Relaxed structures from a DFT study of the etch step (*O)SiF3 + H2O(g) → *OH + SiF3(OH)(g) (H2O breaking the last Si-O back bond; once the site has reacted with 2 HF) on amorphous SiO2 with 4.1 F per nm²

They can include metastable forms, forms that only their symmetry keeps from distorting, and reference structures, such as a clean host or a free molecule. Many lattices were held, and may come from another functional. Learned potentials proposed many of the starting structures, and made any amorphous part.

A slab (8 F, 10 H, 55 O and 29 Si atoms), relaxed in r2SCAN+rVV10 with the first 34 atoms held:
102
Lattice="12.0481 0 0 -0.1842 12.0409 0 0 0 25" pbc="T T F"
H 6.495 8.504 6
H 1.397 2.37 6.221
H 5.891 4.253 6.189
H 11.44 11.547 6.235
O 0.269 11.591 6.618
O 0.771 2.226 6.933
O 8.161 3.645 7.092
H 10.633 4.226 7.212
Si 6.606 3.958 7.436
Si 6.571 8.685 7.449
Si 0.771 0.764 7.654
O 7.192 10.182 7.744
H 2.94 4.14 7.884
Si 9.444 3.98 8.027
O 5.941 2.668 8.148
O 7.549 7.546 8.092
O 5.076 8.57 8.086
O 2.237 0.405 8.21
O 6.488 5.182 8.481
O 9.145 0.083 8.704
O 11.695 0.874 8.784
O 9.067 5.368 8.81
O 3.884 10.753 8.875
O 9.703 2.679 8.951
Si 7.654 6.183 8.968
Si 7.948 10.878 9.001
Si 3.326 0.06 9.347
Si 10.2 1.178 9.301
Si 4.285 9.267 9.312
O 8.806 9.659 9.647
O 2.968 8.441 9.835
O 6.863 11.426 10.101
O 5.329 9.28 10.562
O 2.308 11.819 10.685
Si 2.937 4.276 9.348
O 2.957 5.875 9.498
Si 5.338 2.522 9.638
O 4.482 1.146 9.664
O 4.315 3.712 9.957
O 1.709 3.594 10.195
O 7.366 6.464 10.537
O 6.6 2.667 10.637
Si 2.865 7.025 10.598
O 10.248 1.036 10.906
Si 9.285 9.533 11.194
O 1.455 6.806 11.37
O 10.845 9.873 11.376
O 4.163 7.049 11.581
Si 1.274 3.257 11.734
Si 7.171 11.549 11.706
O 11.706 3.058 11.793
O 9.006 8.059 11.777
O 9.028 3.148 11.904
Si 4.988 8.415 11.924
Si 10.356 2.202 12.032
Si 7.499 2.566 11.977
Si 7.688 7.138 11.96
O 8.432 10.605 12.048
Si 2.061 0.287 12.149
O 7.73 0.986 12.183
O 2.022 1.905 12.243
O 0.364 11.792 12.319
O 6.434 8.007 12.512
F 4.468 3.955 12.679
O 1.634 4.53 12.691
Si 11.672 10.401 12.653
Si 1.22 6.09 12.807
O 6.007 11.126 12.759
O 4.035 9.257 12.916
O 8.015 6.044 13.108
O 0.649 9.225 13.057
O 6.766 3.221 13.233
O 2.794 11.612 13.273
O 11.729 6.177 13.366
O 10.384 1.477 13.483
O 2.037 7.052 13.854
O 10.692 10.835 13.885
Si 5.324 3.474 13.963
Si 3.451 10.318 13.992
F 4.428 2.179 14.249
Si 1.323 8.449 14.322
Si 6.143 11.087 14.388
Si 10.748 0.292 14.495
F 5.235 4.859 14.747
Si 8.327 6.155 14.675
F 7.117 9.905 14.783
Si 11.317 6.636 14.876
O 2.388 9.5 14.927
O 4.658 10.823 14.943
O 9.733 6.879 14.963
O 6.938 0.383 15.068
H 7.913 0.378 15.22
F 0.06 0.638 15.221
F 8.381 4.691 15.28
O 0.095 7.979 15.292
H 6.432 1.922 15.53
F 7.22 6.939 15.453
O 9.549 0.278 15.612
O 6.192 2.875 15.647
H 7.014 3.37 15.776
F 11.689 5.484 15.886
H 9.44 11.649 16.3

A slab (8 F, 10 H, 55 O and 29 Si atoms), relaxed in r2SCAN+rVV10 with the first 34 atoms held:
102
Lattice="12.0481 0 0 -0.1842 12.0409 0 0 0 25" pbc="T T F"
H 6.495 8.504 6
H 1.397 2.37 6.221
H 5.891 4.253 6.189
H 11.44 11.547 6.235
O 0.269 11.591 6.618
O 0.771 2.226 6.933
O 8.161 3.645 7.092
H 10.633 4.226 7.212
Si 6.606 3.958 7.436
Si 6.571 8.685 7.449
Si 0.771 0.764 7.654
O 7.192 10.182 7.744
H 2.94 4.14 7.884
Si 9.444 3.98 8.027
O 5.941 2.668 8.148
O 7.549 7.546 8.092
O 5.076 8.57 8.086
O 2.237 0.405 8.21
O 6.488 5.182 8.481
O 9.145 0.083 8.704
O 11.695 0.874 8.784
O 9.067 5.368 8.81
O 3.884 10.753 8.875
O 9.703 2.679 8.951
Si 7.654 6.183 8.968
Si 7.948 10.878 9.001
Si 3.326 0.06 9.347
Si 10.2 1.178 9.301
Si 4.285 9.267 9.312
O 8.806 9.659 9.647
O 2.968 8.441 9.835
O 6.863 11.426 10.101
O 5.329 9.28 10.562
O 2.308 11.819 10.685
Si 2.935 4.273 9.348
O 2.961 5.871 9.502
Si 5.335 2.522 9.643
O 4.481 1.148 9.654
O 4.3 3.702 10.001
O 1.69 3.588 10.163
O 7.364 6.472 10.533
O 6.587 2.682 10.649
Si 2.863 7.026 10.597
O 10.257 1.028 10.904
Si 9.287 9.544 11.194
O 1.451 6.806 11.367
O 10.849 9.866 11.382
O 4.161 7.047 11.581
Si 1.258 3.255 11.703
Si 7.172 11.559 11.707
O 11.697 3.079 11.776
O 9 8.073 11.776
O 9.048 3.145 11.88
Si 4.987 8.416 11.925
Si 10.366 2.196 12.025
Si 7.511 2.583 11.969
Si 7.69 7.146 11.956
O 8.445 10.628 12.042
Si 2.044 0.279 12.144
O 7.719 1 12.184
O 1.992 1.899 12.212
O 0.348 11.786 12.308
O 6.428 7.998 12.518
O 1.677 4.522 12.648
Si 11.663 10.399 12.666
Si 1.237 6.076 12.802
O 6.014 11.11 12.751
O 4.029 9.258 12.911
O 8.051 6.052 13.087
O 0.637 9.221 13.076
F 4.537 1.893 13.241
O 6.77 3.332 13.183
O 2.754 11.595 13.279
O 11.753 6.13 13.379
O 10.403 1.482 13.477
O 2.05 7.044 13.844
H 7.316 3.586 13.937
O 10.682 10.841 13.893
Si 3.439 10.313 13.991
F 4.276 4.341 14.055
Si 1.326 8.434 14.326
Si 6.136 11.099 14.382
Si 10.736 0.299 14.507
Si 4.306 2.834 14.497
Si 8.383 6.065 14.651
F 7.099 9.915 14.799
Si 11.351 6.586 14.895
O 2.394 9.48 14.933
O 4.644 10.844 14.929
O 6.891 0.414 15.045
F 2.844 2.517 14.995
O 9.762 6.809 14.993
F 8.476 4.544 15.093
H 7.859 0.464 15.212
F 0.04 0.629 15.251
O 0.11 7.942 15.3
H 5.959 1.806 15.539
F 7.239 6.726 15.487
O 9.514 0.314 15.592
O 5.372 2.58 15.655
F 11.746 5.44 15.9
H 9.396 11.745 16.333

A slab (8 F, 10 H, 55 O and 29 Si atoms), relaxed in r2SCAN+rVV10 with the first 34 atoms held:
102
Lattice="12.0481 0 0 -0.1842 12.0409 0 0 0 25" pbc="T T F"
H 6.495 8.504 6
H 1.397 2.37 6.221
H 5.891 4.253 6.189
H 11.44 11.547 6.235
O 0.269 11.591 6.618
O 0.771 2.226 6.933
O 8.161 3.645 7.092
H 10.633 4.226 7.212
Si 6.606 3.958 7.436
Si 6.571 8.685 7.449
Si 0.771 0.764 7.654
O 7.192 10.182 7.744
H 2.94 4.14 7.884
Si 9.444 3.98 8.027
O 5.941 2.668 8.148
O 7.549 7.546 8.092
O 5.076 8.57 8.086
O 2.237 0.405 8.21
O 6.488 5.182 8.481
O 9.145 0.083 8.704
O 11.695 0.874 8.784
O 9.067 5.368 8.81
O 3.884 10.753 8.875
O 9.703 2.679 8.951
Si 7.654 6.183 8.968
Si 7.948 10.878 9.001
Si 3.326 0.06 9.347
Si 10.2 1.178 9.301
Si 4.285 9.267 9.312
O 8.806 9.659 9.647
O 2.968 8.441 9.835
O 6.863 11.426 10.101
O 5.329 9.28 10.562
O 2.308 11.819 10.685
Si 2.953 4.267 9.353
O 2.976 5.866 9.491
Si 5.345 2.513 9.638
O 4.482 1.147 9.657
O 4.324 3.702 10.012
O 1.719 3.576 10.178
O 7.349 6.462 10.532
O 6.619 2.642 10.621
Si 2.871 7.021 10.587
O 10.264 1.039 10.905
Si 9.254 9.529 11.205
O 1.459 6.788 11.352
O 10.805 9.891 11.392
O 4.174 7.039 11.56
Si 1.278 3.245 11.718
Si 7.14 11.557 11.714
O 11.712 3.084 11.78
O 9.002 8.043 11.77
Si 7.537 2.558 11.95
O 9.054 3.15 11.9
Si 4.991 8.407 11.923
Si 10.382 2.196 12.041
Si 7.686 7.124 11.959
O 8.352 10.556 12.067
Si 2.05 0.264 12.151
O 7.771 0.986 12.182
O 1.998 1.883 12.229
O 0.362 11.764 12.317
O 6.434 7.993 12.523
O 1.707 4.515 12.66
Si 11.641 10.397 12.673
O 5.923 11.24 12.741
Si 1.243 6.067 12.79
O 4.018 9.24 12.897
O 6.764 3.317 13.136
O 8.036 6.003 13.069
O 0.602 9.199 13.065
O 2.794 11.598 13.273
O 11.756 6.114 13.355
O 10.434 1.481 13.484
F 4.248 2.675 13.535
F 4.956 5.097 13.536
O 2.047 7.041 13.83
Si 5.416 3.644 13.917
O 10.67 10.847 13.897
Si 3.441 10.288 13.989
Si 1.306 8.424 14.313
Si 5.959 11.509 14.364
Si 10.733 0.297 14.541
Si 8.414 5.971 14.624
O 6.244 1.005 14.741
Si 11.343 6.568 14.87
O 9.753 6.797 14.947
O 2.37 9.474 14.913
O 4.639 10.785 14.941
F 7.222 10.724 14.957
F 8.618 4.468 15.068
F 0.049 0.668 15.243
O 0.101 7.916 15.289
H 6.781 1.37 15.519
F 5.66 3.665 15.466
F 7.241 6.546 15.489
H 8.742 11.594 15.587
O 9.589 0.253 15.682
F 11.725 5.408 15.864
H 8.556 1.601 16.437
H 7.772 2.939 16.425
O 7.685 1.998 16.619

A slab (8 F, 10 H, 55 O and 29 Si atoms), relaxed in r2SCAN+rVV10 with the first 34 atoms held:
102
Lattice="12.0481 0 0 -0.1842 12.0409 0 0 0 25" pbc="T T F"
H 6.495 8.504 6
H 1.397 2.37 6.221
H 5.891 4.253 6.189
H 11.44 11.547 6.235
O 0.269 11.591 6.618
O 0.771 2.226 6.933
O 8.161 3.645 7.092
H 10.633 4.226 7.212
Si 6.606 3.958 7.436
Si 6.571 8.685 7.449
Si 0.771 0.764 7.654
O 7.192 10.182 7.744
H 2.94 4.14 7.884
Si 9.444 3.98 8.027
O 5.941 2.668 8.148
O 7.549 7.546 8.092
O 5.076 8.57 8.086
O 2.237 0.405 8.21
O 6.488 5.182 8.481
O 9.145 0.083 8.704
O 11.695 0.874 8.784
O 9.067 5.368 8.81
O 3.884 10.753 8.875
O 9.703 2.679 8.951
Si 7.654 6.183 8.968
Si 7.948 10.878 9.001
Si 3.326 0.06 9.347
Si 10.2 1.178 9.301
Si 4.285 9.267 9.312
O 8.806 9.659 9.647
O 2.968 8.441 9.835
O 6.863 11.426 10.101
O 5.329 9.28 10.562
O 2.308 11.819 10.685
Si 2.935 4.275 9.352
O 2.967 5.871 9.502
Si 5.335 2.521 9.634
O 4.485 1.146 9.661
O 4.303 3.698 10.002
O 1.698 3.594 10.181
O 7.362 6.46 10.532
O 6.595 2.69 10.634
Si 2.855 7.028 10.597
O 10.232 1.029 10.905
Si 9.289 9.539 11.196
O 1.438 6.804 11.352
O 10.845 9.879 11.387
O 4.147 7.051 11.585
Si 1.26 3.257 11.721
Si 7.159 11.528 11.716
O 11.701 3.049 11.773
O 8.996 8.065 11.775
O 9.03 3.127 11.91
Si 4.978 8.418 11.926
Si 10.365 2.176 12.049
Si 7.512 2.551 11.955
Si 7.686 7.136 11.954
O 8.444 10.618 12.046
Si 2.052 0.291 12.146
O 7.662 0.979 12.198
O 2.041 1.919 12.231
O 0.355 11.81 12.291
O 6.415 7.975 12.502
O 1.631 4.536 12.67
Si 11.657 10.432 12.669
Si 1.203 6.098 12.796
O 6.014 11.053 12.759
O 4.02 9.26 12.914
F 4.44 4.456 13.089
O 8.02 6.021 13.078
O 0.645 9.253 13.055
O 6.748 3.257 13.193
O 2.786 11.624 13.273
O 11.718 6.177 13.359
O 10.406 1.471 13.49
O 2.025 7.063 13.834
Si 5.348 3.487 13.913
O 10.696 10.874 13.9
Si 3.442 10.327 13.995
F 4.598 2.122 14.107
Si 1.312 8.464 14.313
Si 6.164 10.919 14.391
Si 10.794 0.323 14.569
Si 8.386 6.056 14.639
F 6.925 9.572 14.701
Si 11.307 6.648 14.87
O 9.72 6.898 14.939
O 2.384 9.501 14.926
O 4.65 10.833 14.939
O 7.242 0.005 15.075
F 0.177 0.693 15.128
F 8.604 4.564 15.115
F 5.608 4.129 15.319
O 0.089 7.984 15.28
H 7.055 0.9 15.466
F 7.205 6.645 15.479
H 8.699 12.022 15.613
O 9.777 0.333 15.81
F 11.669 5.491 15.875
H 7.489 3.106 16.123
H 8.472 1.967 16.433
O 7.527 2.178 16.379

A slab (8 F, 10 H, 55 O and 29 Si atoms), relaxed in r2SCAN+rVV10 with the first 34 atoms held:
102
Lattice="12.0481 0 0 -0.1842 12.0409 0 0 0 25" pbc="T T F"
H 6.495 8.504 6
H 1.397 2.37 6.221
H 5.891 4.253 6.189
H 11.44 11.547 6.235
O 0.269 11.591 6.618
O 0.771 2.226 6.933
O 8.161 3.645 7.092
H 10.633 4.226 7.212
Si 6.606 3.958 7.436
Si 6.571 8.685 7.449
Si 0.771 0.764 7.654
O 7.192 10.182 7.744
H 2.94 4.14 7.884
Si 9.444 3.98 8.027
O 5.941 2.668 8.148
O 7.549 7.546 8.092
O 5.076 8.57 8.086
O 2.237 0.405 8.21
O 6.488 5.182 8.481
O 9.145 0.083 8.704
O 11.695 0.874 8.784
O 9.067 5.368 8.81
O 3.884 10.753 8.875
O 9.703 2.679 8.951
Si 7.654 6.183 8.968
Si 7.948 10.878 9.001
Si 3.326 0.06 9.347
Si 10.2 1.178 9.301
Si 4.285 9.267 9.312
O 8.806 9.659 9.647
O 2.968 8.441 9.835
O 6.863 11.426 10.101
O 5.329 9.28 10.562
O 2.308 11.819 10.685
Si 2.936 4.276 9.348
O 2.965 5.874 9.498
Si 5.337 2.519 9.638
O 4.485 1.143 9.664
O 4.309 3.703 9.958
O 1.702 3.6 10.193
O 7.369 6.465 10.538
O 6.599 2.667 10.638
Si 2.869 7.024 10.597
O 10.248 1.036 10.906
Si 9.288 9.535 11.193
O 1.457 6.804 11.366
O 10.849 9.876 11.369
O 4.164 7.052 11.583
Si 1.27 3.259 11.733
Si 7.172 11.55 11.706
O 11.704 3.055 11.797
O 9.008 8.062 11.778
O 9.027 3.148 11.907
Si 4.989 8.417 11.925
Si 10.353 2.199 12.035
Si 7.497 2.567 11.979
Si 7.69 7.141 11.961
O 8.434 10.607 12.047
Si 2.062 0.29 12.148
O 7.73 0.987 12.183
O 2.025 1.908 12.238
O 0.366 11.795 12.321
O 6.435 8.013 12.512
Si 11.677 10.401 12.646
F 4.506 4.062 12.656
O 1.634 4.53 12.691
Si 1.221 6.091 12.804
O 6.006 11.13 12.758
O 4.034 9.262 12.913
O 0.657 9.226 13.046
O 8.015 6.052 13.116
O 6.762 3.221 13.234
O 2.799 11.62 13.273
O 11.73 6.182 13.357
O 10.379 1.472 13.485
Si 5.327 3.548 13.947
O 2.04 7.052 13.85
O 10.693 10.824 13.878
Si 3.451 10.322 13.991
F 4.373 2.296 14.231
Si 1.326 8.451 14.315
Si 6.136 11.116 14.388
Si 10.724 0.277 14.494
F 5.298 4.944 14.718
Si 8.321 6.178 14.684
F 7.137 9.962 14.8
Si 11.325 6.635 14.871
O 2.388 9.502 14.923
O 4.657 10.827 14.944
O 9.741 6.872 14.97
O 6.899 0.434 15.051
H 7.875 0.438 15.195
F 0.017 0.63 15.249
F 8.337 4.722 15.309
O 0.096 7.983 15.283
F 7.235 7.006 15.447
H 6.382 1.974 15.531
O 9.502 0.232 15.583
O 6.144 2.926 15.648
H 6.965 3.416 15.807
F 11.713 5.481 15.871
H 9.325 11.516 16.178

A slab (8 F, 10 H, 55 O and 29 Si atoms), relaxed in r2SCAN+rVV10 with the first 34 atoms held:
102
Lattice="12.0481 0 0 -0.1842 12.0409 0 0 0 25" pbc="T T F"
H 6.495 8.504 6
H 1.397 2.37 6.221
H 5.891 4.253 6.189
H 11.44 11.547 6.235
O 0.269 11.591 6.618
O 0.771 2.226 6.933
O 8.161 3.645 7.092
H 10.633 4.226 7.212
Si 6.606 3.958 7.436
Si 6.571 8.685 7.449
Si 0.771 0.764 7.654
O 7.192 10.182 7.744
H 2.94 4.14 7.884
Si 9.444 3.98 8.027
O 5.941 2.668 8.148
O 7.549 7.546 8.092
O 5.076 8.57 8.086
O 2.237 0.405 8.21
O 6.488 5.182 8.481
O 9.145 0.083 8.704
O 11.695 0.874 8.784
O 9.067 5.368 8.81
O 3.884 10.753 8.875
O 9.703 2.679 8.951
Si 7.654 6.183 8.968
Si 7.948 10.878 9.001
Si 3.326 0.06 9.347
Si 10.2 1.178 9.301
Si 4.285 9.267 9.312
O 8.806 9.659 9.647
O 2.968 8.441 9.835
O 6.863 11.426 10.101
O 5.329 9.28 10.562
O 2.308 11.819 10.685
Si 2.941 4.273 9.352
O 2.969 5.87 9.503
Si 5.338 2.52 9.637
O 4.483 1.148 9.659
O 4.309 3.702 10.007
O 1.705 3.587 10.177
O 7.351 6.472 10.526
O 6.597 2.681 10.639
Si 2.863 7.027 10.597
O 10.25 1.045 10.906
Si 9.281 9.536 11.198
O 1.449 6.803 11.36
O 10.833 9.889 11.392
O 4.159 7.046 11.582
Si 1.272 3.258 11.721
Si 7.152 11.533 11.712
O 11.708 3.081 11.778
O 9.004 8.056 11.769
O 9.032 3.145 11.899
Si 4.989 8.415 11.929
Si 10.371 2.203 12.041
Si 7.519 2.549 11.958
Si 7.692 7.133 11.951
Si 2.047 0.282 12.147
O 8.416 10.596 12.051
O 7.71 0.977 12.179
O 2.031 1.909 12.233
O 0.348 11.806 12.303
O 6.427 7.977 12.517
O 1.685 4.532 12.662
Si 11.641 10.433 12.68
O 5.983 11.102 12.745
Si 1.231 6.087 12.802
O 4.027 9.249 12.917
O 8.046 5.99 13.036
O 0.616 9.248 13.078
O 6.752 3.247 13.199
O 2.771 11.602 13.269
O 11.746 6.135 13.372
O 10.418 1.502 13.485
O 2.033 7.066 13.84
F 4.658 1.859 13.907
O 10.663 10.881 13.898
F 4.572 4.396 13.984
Si 3.443 10.317 13.995
Si 5.502 3.153 14.181
Si 1.306 8.458 14.323
Si 6.14 11.056 14.386
Si 10.735 0.326 14.553
Si 8.499 5.858 14.56
F 8.946 4.358 14.822
F 7.024 9.797 14.75
Si 11.333 6.609 14.882
O 9.735 6.814 14.941
O 2.382 9.495 14.928
O 4.64 10.839 14.938
O 6.991 0.332 15.012
H 7.954 0.249 15.213
F 0.093 0.681 15.189
O 0.089 7.959 15.29
F 7.291 6.131 15.519
O 9.585 0.271 15.674
F 5.987 3.163 15.675
F 11.718 5.462 15.893
H 9.362 1.093 16.205
H 8.794 3.153 16.404
H 7.655 2.211 16.769
O 8.605 2.344 16.895

A slab (5 F, 9 H, 54 O and 28 Si atoms), relaxed in r2SCAN+rVV10 with the first 34 atoms held:
96
Lattice="12.0481 0 0 -0.1842 12.0409 0 0 0 25" pbc="T T F"
H 6.495 8.504 6
H 1.397 2.37 6.221
H 5.891 4.253 6.189
H 11.44 11.547 6.235
O 0.269 11.591 6.618
O 0.771 2.226 6.933
O 8.161 3.645 7.092
H 10.633 4.226 7.212
Si 6.606 3.958 7.436
Si 6.571 8.685 7.449
Si 0.771 0.764 7.654
O 7.192 10.182 7.744
H 2.94 4.14 7.884
Si 9.444 3.98 8.027
O 5.941 2.668 8.148
O 7.549 7.546 8.092
O 5.076 8.57 8.086
O 2.237 0.405 8.21
O 6.488 5.182 8.481
O 9.145 0.083 8.704
O 11.695 0.874 8.784
O 9.067 5.368 8.81
O 3.884 10.753 8.875
O 9.703 2.679 8.951
Si 7.654 6.183 8.968
Si 7.948 10.878 9.001
Si 3.326 0.06 9.347
Si 10.2 1.178 9.301
Si 4.285 9.267 9.312
O 8.806 9.659 9.647
O 2.968 8.441 9.835
O 6.863 11.426 10.101
O 5.329 9.28 10.562
O 2.308 11.819 10.685
Si 2.95 4.271 9.351
O 2.983 5.868 9.505
Si 5.347 2.516 9.644
O 4.483 1.146 9.66
O 4.314 3.698 10.004
O 1.707 3.589 10.175
O 7.34 6.483 10.522
O 6.608 2.657 10.641
Si 2.87 7.026 10.596
O 10.269 1.051 10.905
Si 9.261 9.515 11.201
O 1.452 6.806 11.351
O 10.809 9.901 11.387
O 4.16 7.053 11.591
Si 1.269 3.265 11.717
Si 7.156 11.542 11.708
O 11.704 3.097 11.781
O 9.013 8.03 11.77
O 9.017 3.161 11.865
Si 4.998 8.416 11.932
Si 10.353 2.23 12.024
Si 7.504 2.542 11.987
Si 7.692 7.114 11.959
Si 2.039 0.289 12.139
O 8.361 10.538 12.067
O 7.791 0.964 12.165
O 2.023 1.912 12.233
O 0.343 11.81 12.311
O 6.439 7.988 12.526
O 1.696 4.536 12.658
Si 11.631 10.436 12.665
O 5.951 11.203 12.746
Si 1.226 6.087 12.789
O 4.046 9.264 12.923
O 8.026 5.958 13.025
O 0.61 9.254 13.058
O 6.704 3.161 13.241
O 11.739 6.131 13.343
O 2.772 11.617 13.266
O 10.405 1.524 13.475
O 2.02 7.069 13.833
H 6.504 2.528 13.949
O 10.647 10.875 13.884
Si 3.43 10.32 13.987
Si 1.283 8.456 14.307
Si 6.048 11.328 14.378
Si 10.607 0.319 14.512
Si 8.542 5.684 14.514
F 9.124 4.226 14.627
O 6.636 0.761 14.904
Si 11.322 6.58 14.86
O 9.72 6.716 14.933
O 2.364 9.494 14.912
F 7.144 10.306 14.901
O 4.61 10.879 14.939
H 7.582 0.836 15.145
O 0.048 7.961 15.256
F 11.881 0.656 15.381
O 9.285 0.27 15.463
F 7.367 5.826 15.539
H 8.903 11.448 15.843
F 11.783 5.46 15.867

A slab (5 F, 9 H, 54 O and 28 Si atoms), relaxed in r2SCAN+rVV10 with the first 34 atoms held:
96
Lattice="12.0481 0 0 -0.1842 12.0409 0 0 0 25" pbc="T T F"
H 6.495 8.504 6
H 1.397 2.37 6.221
H 5.891 4.253 6.189
H 11.44 11.547 6.235
O 0.269 11.591 6.618
O 0.771 2.226 6.933
O 8.161 3.645 7.092
H 10.633 4.226 7.212
Si 6.606 3.958 7.436
Si 6.571 8.685 7.449
Si 0.771 0.764 7.654
O 7.192 10.182 7.744
H 2.94 4.14 7.884
Si 9.444 3.98 8.027
O 5.941 2.668 8.148
O 7.549 7.546 8.092
O 5.076 8.57 8.086
O 2.237 0.405 8.21
O 6.488 5.182 8.481
O 9.145 0.083 8.704
O 11.695 0.874 8.784
O 9.067 5.368 8.81
O 3.884 10.753 8.875
O 9.703 2.679 8.951
Si 7.654 6.183 8.968
Si 7.948 10.878 9.001
Si 3.326 0.06 9.347
Si 10.2 1.178 9.301
Si 4.285 9.267 9.312
O 8.806 9.659 9.647
O 2.968 8.441 9.835
O 6.863 11.426 10.101
O 5.329 9.28 10.562
O 2.308 11.819 10.685
Si 2.961 4.266 9.35
O 2.973 5.864 9.492
Si 5.347 2.512 9.641
O 4.479 1.15 9.655
O 4.337 3.711 10.004
O 1.739 3.561 10.179
O 7.342 6.455 10.531
O 6.609 2.627 10.646
Si 2.864 7.02 10.586
O 10.261 1.033 10.904
Si 9.226 9.53 11.218
O 1.445 6.792 11.34
O 10.761 9.928 11.44
O 4.165 7.033 11.567
Si 1.307 3.235 11.723
Si 7.11 11.553 11.712
O 11.744 3.056 11.771
O 9.001 8.03 11.761
Si 7.563 2.544 11.944
O 9.075 3.149 11.879
Si 4.982 8.407 11.923
Si 10.403 2.189 12.039
Si 7.676 7.128 11.951
O 8.27 10.503 12.089
Si 2.043 0.261 12.152
O 7.786 0.968 12.199
O 2.056 1.888 12.251
O 0.341 11.795 12.299
O 6.425 7.994 12.518
O 1.709 4.523 12.652
Si 11.606 10.448 12.711
O 5.818 11.313 12.659
Si 1.223 6.068 12.777
O 4.011 9.222 12.912
O 8.008 6.021 13.084
O 0.563 9.241 13.105
O 6.761 3.232 13.18
O 11.735 6.101 13.343
O 2.752 11.555 13.27
O 10.427 1.512 13.492
O 2.016 7.051 13.815
H 7.313 3.623 13.873
O 10.651 10.919 13.934
H 5.844 2.036 14.009
Si 3.415 10.263 14
Si 5.691 11.81 14.224
Si 1.272 8.424 14.323
O 5.4 1.273 14.428
Si 10.766 0.372 14.597
Si 8.34 6.053 14.65
Si 11.339 6.528 14.871
O 2.363 9.443 14.935
O 4.62 10.821 14.915
F 7.101 11.534 14.915
O 9.749 6.728 14.983
F 8.332 4.533 15.107
F 0.154 0.712 15.163
O 0.076 7.887 15.294
F 7.223 6.788 15.462
H 8.855 0.088 15.705
O 9.75 0.422 15.83
F 11.754 5.363 15.843

A slab (5 F, 9 H, 54 O and 28 Si atoms), relaxed in r2SCAN+rVV10 with the first 34 atoms held:
96
Lattice="12.0481 0 0 -0.1842 12.0409 0 0 0 25" pbc="T T F"
H 6.495 8.504 6
H 1.397 2.37 6.221
H 5.891 4.253 6.189
H 11.44 11.547 6.235
O 0.269 11.591 6.618
O 0.771 2.226 6.933
O 8.161 3.645 7.092
H 10.633 4.226 7.212
Si 6.606 3.958 7.436
Si 6.571 8.685 7.449
Si 0.771 0.764 7.654
O 7.192 10.182 7.744
H 2.94 4.14 7.884
Si 9.444 3.98 8.027
O 5.941 2.668 8.148
O 7.549 7.546 8.092
O 5.076 8.57 8.086
O 2.237 0.405 8.21
O 6.488 5.182 8.481
O 9.145 0.083 8.704
O 11.695 0.874 8.784
O 9.067 5.368 8.81
O 3.884 10.753 8.875
O 9.703 2.679 8.951
Si 7.654 6.183 8.968
Si 7.948 10.878 9.001
Si 3.326 0.06 9.347
Si 10.2 1.178 9.301
Si 4.285 9.267 9.312
O 8.806 9.659 9.647
O 2.968 8.441 9.835
O 6.863 11.426 10.101
O 5.329 9.28 10.562
O 2.308 11.819 10.685
Si 2.947 4.27 9.352
O 2.98 5.868 9.507
Si 5.347 2.517 9.644
O 4.483 1.146 9.66
O 4.312 3.698 10.003
O 1.705 3.589 10.177
O 7.341 6.485 10.522
O 6.607 2.662 10.642
Si 2.869 7.027 10.596
O 10.267 1.051 10.905
Si 9.265 9.518 11.2
O 1.452 6.806 11.354
O 10.814 9.9 11.382
O 4.161 7.052 11.591
Si 1.269 3.263 11.719
Si 7.158 11.543 11.706
O 11.705 3.091 11.788
O 9.014 8.034 11.772
O 9.018 3.16 11.868
Si 5 8.416 11.931
Si 10.352 2.227 12.026
Si 7.503 2.546 11.988
Si 7.694 7.116 11.959
Si 2.041 0.289 12.139
O 8.368 10.545 12.065
O 7.787 0.967 12.164
O 2.027 1.913 12.234
O 0.344 11.813 12.311
O 6.44 7.988 12.526
O 1.695 4.536 12.659
Si 11.636 10.435 12.66
O 5.955 11.198 12.745
Si 1.226 6.086 12.791
O 4.047 9.263 12.923
O 8.03 5.958 13.023
O 0.618 9.256 13.052
O 6.704 3.163 13.243
O 11.739 6.13 13.346
O 2.774 11.617 13.265
O 10.397 1.517 13.476
O 2.019 7.069 13.836
H 6.498 2.528 13.947
O 10.65 10.868 13.881
Si 3.431 10.318 13.987
Si 1.284 8.458 14.306
Si 6.049 11.327 14.376
Si 10.605 0.31 14.511
Si 8.539 5.69 14.515
F 9.113 4.23 14.639
O 6.634 0.761 14.902
Si 11.32 6.586 14.862
O 9.719 6.721 14.933
O 2.366 9.494 14.913
F 7.149 10.307 14.902
O 4.613 10.876 14.938
H 7.579 0.839 15.147
O 0.044 7.969 15.251
F 11.882 0.654 15.373
O 9.286 0.245 15.464
F 7.36 5.844 15.535
H 8.876 11.404 15.783
F 11.781 5.471 15.875
